formula, case, theory, remark, result
GaSe multilayer (N = 4) with stacking sequence (AbbA)(BaaB)(AccA)(CaaC), "atomic planes listed from the bottom, A/B/C for anions and a/b/c for cations", rev-vdW-DF2, not checked against measurements; sensitive to the choice of valence shells, interlayer binding energy (per interface) 15.53 meV/Å²
monolayer SnS2 on a polar monolayer of α-In2Se3-type Ga2S3, "1×1 on 1×1 cells, the polar layer strained to fit, the polar layer's dipole away from SnS2, which lies on its sixfold side", rev-vdW-DF2, not checked against measurements; this method probably binds layers somewhat too strongly, interlayer binding energy 17.27 meV/Å²
bilayer of GaSe-type GaInS2 (S-Ga-In-S from the bottom) on SnS2 sliding from AbC AccA to AbC BaaB stacking, "site order bottom to top, uppercase = anion, coherently strained layers", LDA, not checked against measurements; the LDA lacks long-range dispersion, interlayer binding energy (in AbC AccA stacking) 9.79 meV/Å²
bilayer of GaSe-type GaInS2 (S-In-Ga-S from the bottom) on ZrS2 sliding from AbC AccA to AbC BaaB stacking, "site order bottom to top, uppercase = anion, coherently strained layers", rev-vdW-DF2, not checked against measurements; this method probably binds layers somewhat too strongly, interlayer binding energy (in AbC AccA stacking) 17.49 meV/Å²; sliding barrier (out of AbC AccA stacking) 20.55 meV per unit cell; sliding barrier per area (out of AbC AccA stacking) 1.738 meV/Å²; sliding barrier (out of AbC BaaB stacking) 6.52 meV per unit cell
2L-WSe2 on 1L-MoSe2 (AbA BaB AbA stacking), "site order bottom to top, uppercase = anion, coherently strained layers", rev-vdW-DF2, not checked against measurements; sensitive to the choice of valence shells, interlayer binding energy (per interface) 22.99 meV/Å²
"ZrSSe-on-SnSe2 bilayer, with the ZrSSe layer ordered S-Zr-Se upward, going from AbC AbC to AbC BcA stacking by sliding", "site order bottom to top, uppercase = anion, coherently strained layers", optB86b-vdW, not checked against measurements; sensitive to the choice of valence shells, interlayer binding energy (in AbC AbC stacking) 20.85 meV/Å²; sliding barrier (out of AbC AbC stacking) 23.43 meV per unit cell; sliding barrier per area (out of AbC AbC stacking) 1.907 meV/Å²; sliding barrier (out of AbC BcA stacking) 4.71 meV per unit cell; peak interlayer shear stress (out of AbC AbC stacking) 353 MPa
180°-twisted heterobilayer of MgCl2 atop PtSe2 sliding from the stacking sequence AbC AcB to AbC BaC, "site order bottom to top, uppercase = anion, coherently strained layers", LDA, not checked against measurements; the LDA lacks long-range dispersion, interlayer binding energy (in AbC BaC stacking) 7.63 meV/Å²
a 5-layer stack of WSe2 in AbA CaC AbA BaB AcA stacking, "sites lettered from the bottom, anions in capitals", rev-vdW-DF2, not checked against measurements; sensitive to the choice of valence shells, interlayer binding energy (per interface) 22.63 meV/Å²
a bilayer of HfSSe (S-Hf-Se from the bottom) on GaSe sliding from AbbA BcA to AbbA CaB stacking, "sites lettered from the bottom, anions in capitals, strained to a common lattice", r2SCAN+rVV10, not checked against measurements, interlayer binding energy (in AbbA BcA stacking) 15.95 meV/Å²; sliding barrier (out of AbbA BcA stacking) 19.14 meV per unit cell; sliding barrier per area (out of AbbA BcA stacking) 1.597 meV/Å²; sliding barrier (out of AbbA CaB stacking) 7.22 meV per unit cell
parallel bilayer of Bi2Te3 sliding from AbCaB CaBcA to AbCaB AbCaB stacking, "atomic planes listed from the bottom, A/B/C for anions and a/b/c for cations", optB86b-vdW, not checked against measurements; sensitive to the choice of valence shells, interlayer binding energy (in AbCaB CaBcA stacking) 24.06 meV/Å²; sliding barrier (out of AbCaB CaBcA stacking) 62.78 meV per unit cell; sliding barrier per area (out of AbCaB CaBcA stacking) 3.802 meV/Å²; sliding barrier (out of AbCaB AbCaB stacking) 15.21 meV per unit cell; peak interlayer shear stress (out of AbCaB CaBcA stacking) 705 MPa
"vdW trilayer of MoS2 (AbA, bottom), MoS2 (CaC, middle) and WS2 (AcA, top)", "site order bottom to top, uppercase = anion, coherently strained layers", rev-vdW-DF2, not checked against measurements; this method probably binds layers somewhat too strongly, interlayer binding energy (per interface) 22.71 meV/Å²
a bilayer of GaSe-type GaInS2 (S-Ga-In-S from the bottom) on GaSe sliding from AbbA BccB to AbbA CaaC stacking, "sites lettered from the bottom, anions in capitals, strained to a common lattice", r2SCAN+rVV10, not checked against measurements, interlayer binding energy (in AbbA BccB stacking) 14.97 meV/Å²; sliding barrier (out of AbbA BccB stacking) 15.44 meV per unit cell; sliding barrier per area (out of AbbA BccB stacking) 1.281 meV/Å²; sliding barrier (out of AbbA CaaC stacking) 14.72 meV per unit cell